{"formula": "InAg2BS4", "sg": "I-4", "case": "neutral vacant Ag site", "xc": "r²SCAN+rVV10 with the RPA's correction", "RPA-corrected silver vacancy formation energy [eV]": 0.97}